Calculated properties

Within r2SCAN, LaHfNO2 (Pmma) is found to have a V/N of 14 Å³ per atom. Within r2SCAN, the gallium bismuth tantalum oxide GaBiTa2O8 (Cm) is found to have a ΔHf of -2.5 eV per atom. Within HSE06, Ag5PO4F2 (Amm2) (-1.5% strain applied along the [100] axis) is found to have a calculated minimum vertical band gap of 2.023 eV, a strain energy of 0.751 meV per atom and a tension-positive uniaxial stress of -1.071 GPa. Within r2SCAN, Ca2AuO2Cl (R-3m) ((0001) biaxial strain, ε = -2%) is found to have a strain energy of 6.313 meV per atom and a mean biaxial stress (tension positive) of -2.732 GPa. Within r2SCAN+rVV10, RePtS3Se (P3m1) is found to have a magnetic moment per atom of 0.2 Bohr magnetons per atom. Within B1WC, C14H18Br2N2Pd (P-1) (4 GPa) is found to have a calculated band gap of 3.7 eV. Cu4As6N12O (I-43m) was studied in r2SCAN (remark: doubtful: the average over energy may be far from the value at the Fermi level itself, and can even change the other way), where its DOS near EF (about ±0.4 eV) equals 0.476 states/eV per atom and its degree of spin polarisation around EF equals -63.53 %. Na2ZnSiSe4 (I-4) (at 2 GPa) was studied in HSE06, where its calculated band gap equals 3.4 eV. Na4Tl4As3P (P1) was studied in PBEsol, where its V/N equals 27 Å³ per atom. ZrSi4C5 (P3m1) was studied in PET-MAD-S 1.6 (machine-learned potential), where its lowest q = 0 optical phonon frequency ν_opt (minus sign if imaginary) equals 59.14 cm⁻¹. the Co-Ru-Fe compound CoRu2Fe (P4/mmm) was studied in PET-OMat-S (machine-learned potential), where its ΔHf equals 0.2 eV per atom. Within HSE06, the magnesium gold gallium selenide Mg2AuGaSe4 (I-42m) is found to have a calculated band gap of 1.9 eV.